| formula | space group | case | theory | remark | highest zone-center phonon frequency [cm⁻¹] |
|---|---|---|---|---|---|
| InGaSb2 | P3m1 | -2% equibiaxial strain in (10-10) | GGA-PBEsol | without LO-TO splitting | 209 |
| ScGaO3 | C2/m | - | SevenNet-l3i5 (machine-learned potential) | without LO-TO splitting | 683 |